Computed values

compound & space group & functional & result \\
\hline
Fe3Co2 & I4/mmm & r2SCAN & energy of formation -0.19 eV/atom \\
LiO2 & Cccm & HSE06 & computed band gap 2.77 eV \\
aluminium orthoborate (AlBO$_3$) & C2/c & diffusion Monte Carlo on cohesion (with LDA's fixed nodes, against r²SCAN) & correction by diffusion Monte Carlo to the cohesive energy -0.01 eV per atom \\
Mn$_2$SnSiO$_6$ & Pna2$_1$ & r²SCAN+U+rVV10 & net moment 0.00 μB/atom \\